- a-InGaZnO (In:Ga:Zn = 10:1:1), O atom (bonded to 4 In; 2.68 Å from the defect) at an O vacancy with one H 3.1 Å away (charge -1; as H on metal; the missing O was bonded to 4 In; the metals nearest to the vacant site are In at 1.7 Å, In at 1.9 Å, In at 2.2 Å, In at 3.1 Å and In at 3.7 Å): LAK on r2SCAN geometries (remark: such values missed their lab check; a learned potential made the glass; it may ionize in a larger cell; metals trap two of the electrons, and in HSE06 such forms are almost never as stable as charge +1) ¹⁷O quadrupolar coupling constant C_Q 1.36 MHz
- a-InZnO (In:Zn = 2:1), O atom (bonded to 2 In and 2 Zn; 3.63 Å from the defect) at an O vacancy holding two H (charge +2; as one H on metal and a hydroxyl; the missing O was bonded to 4 In; nearest metals In at 1.9 Å, In at 2.4 Å, In at 2.5 Å, In at 2.9 Å and Zn at 3.5 Å): HSE06 on r2SCAN geometries (remark: such values missed their lab check; a learned potential made the glass) ¹⁷O quadrupolar coupling constant C_Q -1.48 MHz
- a-InGaZnO (In:Ga:Zn = 2:3:1), O atom (neighbours Ga at 1.76 Å (which has 3 O), In at 2.06 Å (6 O), Zn at 2.17 Å (5 O); 3.11 Å from the defect) at an O vacancy (charge +2; the missing O was bonded to 2 In and 2 Ga; nearest metals Ga at 2.4 Å, In at 2.5 Å, Ga at 2.6 Å, In at 2.9 Å and In at 3.6 Å): r2SCAN (remark: such values missed their lab check; a learned potential made the glass) ¹⁷O quadrupolar coupling constant C_Q 6.25 MHz, quadrupole asymmetry parameter η 0.62
- a-InGaZnO (In:Ga:Zn = 1:2:1), O atom (bonded to 1 In, 1 Ga and 1 Zn; 2.66 Å from the defect) at interstitial H (charge -1; as H on metal; nearest metals In at 1.7 Å, Ga at 2.5 Å, Ga at 3.1 Å, Ga at 3.1 Å and In at 3.2 Å): HSE06 on r2SCAN geometries (remark: such values missed their lab check; a learned potential made the glass; usually not the lowest form at this charge) ¹⁷O quadrupolar coupling constant C_Q 4.46 MHz
- a-GaZnO (Ga:Zn = 1:2), O atom (bonded to 2 Ga and 1 Zn at 1.81 to 2.01 Å), quenched structure 3, no defects: r2SCAN with semicore states (remark: such values missed their lab check; a learned potential made the glass; the sign means little, as η is near 1) ¹⁷O quadrupolar coupling constant C_Q 5.69 MHz
- a-InGaZnO (In:Ga:Zn = 1:3:6), O atom (bonded to 1 Ga and 3 Zn; 3.73 Å from the defect) at an O vacancy (charge +2; the missing O was bonded to 1 Ga and 3 Zn; nearest metals Zn at 2.2 Å, Ga at 2.3 Å, Zn at 2.5 Å, Zn at 2.6 Å and Ga at 3.1 Å): HSE06 on r2SCAN geometries (remark: such values missed their lab check; a learned potential made the glass; includes a lasting rearrangement of the glass) ¹⁷O quadrupolar coupling constant C_Q 2.43 MHz
- amorphous In-Ga oxide (In:Ga = 1:2), O atom (bonded to 2 In and 1 Ga at 1.90 to 2.10 Å), defect-free, quenched sample 5: LAK on r2SCAN geometries (remark: such values missed their lab check; a learned potential made the glass) ¹⁷O quadrupolar coupling constant C_Q 2.06 MHz
- amorphous In-Ga-Zn oxide (In:Ga:Zn = 5:1:6), O atom (bonded to 2 In, 1 Ga and 1 Zn; 3.16 Å from the defect) at an O vacancy with one H 2.5 Å away (charge -1; as H on metal; the missing O was bonded to 3 In; the metals nearest to the vacant site are In at 1.9 Å, In at 2.2 Å, In at 2.4 Å, In at 2.5 Å and Ga at 3.6 Å): r2SCAN (remark: such values missed their lab check; a learned potential made the glass; it may ionize in a larger cell; metals trap two of the electrons, and in HSE06 such forms are almost never as stable as charge +1; includes a lasting rearrangement of the glass) ¹⁷O quadrupolar coupling constant C_Q -2.81 MHz, quadrupole asymmetry parameter η 0.80
- a-InGaZnO (In:Ga:Zn = 3:2:1), O atom (bonded to 2 In and 1 Zn at 1.92 to 2.08 Å), quenched structure 7, no defects: r2SCAN with semicore states (remark: such values missed their lab check; a learned potential made the glass) ¹⁷O quadrupolar coupling constant C_Q 6.72 MHz
- a-InGaZnO (In:Ga:Zn = 3:1:1), O atom (bonded to 1 In and 3 Zn; to 1 In and 2 Zn without the defect; 3.20 Å from the defect) at an O vacancy holding one H (charge -1; as H on metal; the missing O was bonded to 2 In and 2 Zn; nearest metals Zn at 1.7 Å, In at 2.2 Å, Zn at 2.3 Å, In at 2.6 Å and Zn at 3.7 Å): r2SCAN (remark: such values missed their lab check; a learned potential made the glass; it may ionize in a larger cell; metals trap two of the electrons, and in HSE06 such forms are almost never as stable as charge +1) ¹⁷O quadrupolar coupling constant C_Q -2.49 MHz, quadrupole asymmetry parameter η 0.57
- amorphous-phase Ga$_{2}$O$_{3}$, O atom (bonded to 3 Ga; 3.99 Å from the defect) at an O vacancy holding one H (charge -1; as H on metal; the missing O was bonded to 3 Ga; nearest metals Ga at 1.6 Å, Ga at 1.9 Å, Ga at 2.1 Å, Ga at 3.2 Å and Ga at 3.4 Å): HSE06 on r2SCAN geometries (remark: such values missed their lab check; a learned potential made the glass; metals trap two of the electrons) ¹⁷O quadrupolar coupling constant C_Q 4.46 MHz
- a-InGaZnO (In:Ga:Zn = 1:3:2), O atom (bonded to 1 In and 2 Ga; 2.78 Å from the defect) at interstitial H (charge +1; as a hydroxyl; nearest metals Ga at 2.4 Å, Ga at 2.5 Å, Ga at 2.5 Å, Zn at 2.6 Å and In at 3.1 Å): r2SCAN (remark: such values missed their lab check; a learned potential made the glass) ¹⁷O quadrupolar coupling constant C_Q 4.71 MHz, quadrupole asymmetry parameter η 0.40
- a-InGaO (In:Ga = 1:1), O atom (bonded to 1 In and 2 Ga; 3.90 Å from the defect) at interstitial H (charge -1; as H on metal; nearest metals Ga at 1.5 Å, In at 2.3 Å, Ga at 3.2 Å, In at 3.3 Å and Ga at 3.3 Å): r2SCAN (remark: such values missed their lab check; a learned potential made the glass; usually not the lowest form at this charge) ¹⁷O quadrupolar coupling constant C_Q 4.59 MHz, quadrupole asymmetry parameter η 0.78
- a-InZnO (In:Zn = 1:5), O atom (bonded to 1 In and 3 Zn; 3.26 Å from the defect) at an O vacancy (charge 0; the missing O was bonded to 4 Zn; nearest metals Zn at 1.6 Å, Zn at 1.7 Å, Zn at 1.8 Å, Zn at 2.5 Å and In at 3.0 Å): r2SCAN (remark: such values missed their lab check; a learned potential made the glass; it may ionize in a larger cell; the sign means little, as η is near 1) ¹⁷O quadrupolar coupling constant C_Q -2.19 MHz, quadrupole asymmetry parameter η 0.98
- a-InGaZnO$_{4}$ (cooling rate 3 K/ps), O atom (bonded to 2 In, 1 Ga and 1 Zn; 3.12 Å from the defect) at an O vacancy (charge +2; the missing O was bonded to 2 Ga and 2 Zn; nearest metals Ga at 2.1 Å, Zn at 2.2 Å, Zn at 2.3 Å, Ga at 2.4 Å and In at 3.4 Å): LAK on r2SCAN geometries (remark: such values missed their lab check; a learned potential made the glass) ¹⁷O quadrupolar coupling constant C_Q -2.33 MHz
- a-InGaZnO (In:Ga:Zn = 2:1:3), O atom (bonded to 2 In and 1 Zn at 1.97 to 2.10 Å), quenched structure 3, no defects: r2SCAN with semicore states (remark: such values missed their lab check; a learned potential made the glass) ¹⁷O quadrupolar coupling constant C_Q 4.30 MHz
- a-InGaO (In:Ga = 1:5), O atom (bonded to 3 Ga at 1.83 to 2.17 Å), quenched structure 4, no defects: r2SCAN with semicore states (remark: such values missed their lab check; a learned potential made the glass) ¹⁷O quadrupolar coupling constant C_Q 4.78 MHz
- a-InGaO (In:Ga = 3:1), O atom (bonded to 3 In and 1 Ga; 3.89 Å from the defect) at interstitial H (charge +1; as a hydroxyl; nearest metals In at 2.5 Å, In at 2.7 Å, In at 2.9 Å, In at 3.0 Å and In at 3.1 Å): LAK on r2SCAN geometries (remark: such values missed their lab check; a learned potential made the glass) ¹⁷O quadrupolar coupling constant C_Q 4.53 MHz
- a-InGaO (In:Ga = 2:1), O atom (bonded to 2 In and 1 Ga; 3.58 Å from the defect) at an O vacancy (charge 0; the missing O was bonded to 1 In and 2 Ga; nearest metals In at 1.8 Å, Ga at 1.8 Å, Ga at 2.7 Å, Ga at 3.0 Å and In at 3.6 Å): r2SCAN (remark: such values missed their lab check; a learned potential made the glass; the structure isn't a minimum in HSE06; it may ionize in a larger cell; the sign means little, as η is near 1) ¹⁷O quadrupolar coupling constant C_Q 4.97 MHz, quadrupole asymmetry parameter η 0.90
- a-InZnO (In:Zn = 5:1), O atom (bonded to 3 In and 1 Zn; to 2 In and 1 Zn without the defect; 3.45 Å from the defect) at an O vacancy (charge +2; the missing O was bonded to 4 In; nearest metals In at 2.4 Å, In at 2.4 Å, In at 2.6 Å, In at 2.7 Å and In at 3.6 Å): HSE06 on r2SCAN geometries (remark: such values missed their lab check; a learned potential made the glass) ¹⁷O quadrupolar coupling constant C_Q 5.41 MHz
- a-GaZnO (Ga:Zn = 5:1), O atom (bonded to 2 Ga and 1 Zn; to 3 Ga without the defect; 2.73 Å from the defect) at an O vacancy (charge +2; the missing O was bonded to 3 Ga; nearest metals Ga at 2.1 Å, Ga at 2.6 Å, Ga at 2.7 Å, Ga at 2.9 Å and Ga at 3.8 Å): HSE06 on r2SCAN geometries (remark: such values missed their lab check; a learned potential made the glass; includes a lasting rearrangement of the glass) ¹⁷O quadrupolar coupling constant C_Q -6.10 MHz
- amorphous In-Zn oxide (In:Zn = 1:3), O atom (bonded to 1 In and 3 Zn at 1.93 to 2.25 Å), defect-free, quenched sample 7: r2SCAN with semicore states (remark: such values missed their lab check; a learned potential made the glass) ¹⁷O quadrupolar coupling constant C_Q -0.68 MHz
- a-InGaZnO (In:Ga:Zn = 1:4:1), O atom (bonded to 1 In, 2 Ga and 1 Zn; 3.68 Å from the defect) at an O vacancy (charge +2; the missing O was bonded to 2 Ga and 1 Zn; nearest metals Ga at 2.0 Å, Ga at 2.3 Å, Ga at 2.6 Å, Zn at 2.7 Å and In at 3.4 Å): r2SCAN (remark: such values missed their lab check; a learned potential made the glass; includes a lasting rearrangement of the glass) ¹⁷O quadrupolar coupling constant C_Q -2.26 MHz, quadrupole asymmetry parameter η 0.84
- a-GaZnO (Ga:Zn = 2:1), O atom (bonded to 2 Ga and 1 Zn at 1.84 to 1.98 Å), quenched structure 7, no defects: LAK on r2SCAN geometries (remark: such values missed their lab check; a learned potential made the glass) ¹⁷O quadrupolar coupling constant C_Q 3.93 MHz